Relaxed structures from a DFT study of gaseous CoCl2(thf); name: dichloro(tetrahydrofuran)cobalt

They can include metastable forms and fragments. An ion may have rearranged or come apart. Learned potentials proposed many of the starting structures.

The neutral form of CoCl2(thf) (4 C, 2 Cl, 1 Co, 8 H and 1 O atoms, quartet), relaxed in ωB97X-D3(BJ):
16
pbc="F F F"
Co 2.188 -1.176 -1.221
Cl 1.849 -0.863 -3.33
Cl 3.272 -2.052 0.435
C -0.899 0.449 1.326
C -1.473 0.734 -0.065
C -0.228 0.729 -0.941
O 0.668 -0.217 -0.294
C 0.184 -0.578 1.03
H -1.647 0.065 2.036
H -0.456 1.361 1.756
H -2.16 -0.071 -0.371
H -2.016 1.687 -0.126
H -0.387 0.389 -1.972
H 0.276 1.709 -0.958
H 1.042 -0.562 1.714
H -0.213 -1.604 0.98

The cation of CoCl2(thf) (4 C, 2 Cl, 1 Co, 8 H and 1 O atoms, charge +1, quintet), relaxed in ωB97X-D3(BJ):
16
pbc="F F F"
Co 2.093 -1.092 -1.146
Cl 2.452 -0.604 -3.101
Cl 3.214 -2.369 -0.006
C -0.876 0.517 1.339
C -1.518 0.719 -0.038
C -0.333 0.661 -0.982
O 0.594 -0.301 -0.322
C 0.164 -0.558 1.082
H -1.597 0.196 2.103
H -0.395 1.443 1.69
H -2.231 -0.089 -0.263
H -2.048 1.677 -0.124
H -0.548 0.264 -1.983
H 0.212 1.614 -1.057
H 1.064 -0.499 1.709
H -0.248 -1.577 1.098

The anion of CoCl2(thf) (4 C, 2 Cl, 1 Co, 8 H and 1 O atoms, charge -1, triplet), relaxed in ωB97X-D3(BJ):
16
pbc="F F F"
Co -0.154 -2.07 2.191
Cl 1.511 -3.309 1.537
Cl -1.801 -0.773 2.767
C 1.072 0.071 -0.512
C -0.283 -0.405 -1.083
C -1.241 0.759 -0.761
O -0.411 1.89 -0.488
C 0.697 1.355 0.234
H 1.782 0.296 -1.325
H 1.531 -0.681 0.147
H -0.217 -0.588 -2.167
H -0.615 -1.337 -0.601
H -1.91 1.03 -1.593
H -1.846 0.52 0.132
H 1.491 2.117 0.249
H 0.393 1.125 1.272

The neutral form of CoCl(thf) (4 C, 1 Cl, 1 Co, 8 H and 1 O atoms, triplet), relaxed in ωB97X-D3(BJ):
15
pbc="F F F"
Co -2.27 0.912 -1.43
Cl -3.972 1.581 -2.486
C 0.872 -1.198 0.534
C 1.519 0.197 0.352
C 0.338 1.127 0.071
O -0.658 0.259 -0.509
C -0.616 -0.975 0.239
H 1.304 -1.923 -0.17
H 1.013 -1.595 1.549
H 2.08 0.523 1.239
H 2.212 0.194 -0.501
H -0.074 1.57 0.993
H 0.542 1.924 -0.656
H -1.208 -0.846 1.161
H -1.082 -1.749 -0.384

The cation of CoCl(thf) (4 C, 1 Cl, 1 Co, 8 H and 1 O atoms, charge +1, quartet), relaxed in ωB97X-D3(BJ):
15
pbc="F F F"
Co -2.696 -0.641 -0.366
Cl -4.731 -0.883 -0.638
C 1.306 0.614 -0.522
C 1.273 -0.028 0.869
C -0.208 -0.049 1.202
O -0.869 -0.213 -0.119
C 0.113 -0.017 -1.215
H 1.181 1.706 -0.457
H 2.239 0.407 -1.064
H 1.841 0.543 1.616
H 1.678 -1.051 0.841
H -0.524 -0.891 1.835
H -0.57 0.902 1.62
H 0.335 -1.013 -1.629
H -0.368 0.615 -1.974

The anion of CoCl(thf) (4 C, 1 Cl, 1 Co, 8 H and 1 O atoms, charge -1, quartet), relaxed in ωB97X-D3(BJ):
15
pbc="F F F"
Co -3.199 1.434 1.514
Cl -2.338 1.886 -0.523
C -0.192 -0.987 0.483
C 0.644 0.25 0.883
C 1.262 0.71 -0.447
O 1.256 -0.437 -1.296
C 0.001 -1.068 -1.037
H 0.187 -1.897 0.976
H -1.252 -0.863 0.75
H 0.013 1.037 1.322
H 1.426 -0.018 1.612
H 0.644 1.509 -0.894
H 2.304 1.059 -0.362
H -0.809 -0.519 -1.551
H 0.054 -2.096 -1.43
